First-principles data

InGaZnO4 in a low-density amorphous state at 4.75 g/cm³, O atom (bonded to 2 Ga and 1 Zn; 3.79 Å from the defect) at interstitial H (charge -1; as a hydroxyl; nearest metals Zn at 2.5 Å, In at 2.8 Å, Ga at 2.9 Å, In at 2.9 Å and Ga at 3.5 Å)
functional: LAK on r2SCAN geometries
remark: such values missed their lab check; a learned potential made the glass; it may ionize in a larger cell; metals trap two of the electrons, and in HSE06 such forms are almost never as stable as charge +1; includes a lasting rearrangement of the glass
quadrupole coupling C_Q of ¹⁷O: 4.82 MHz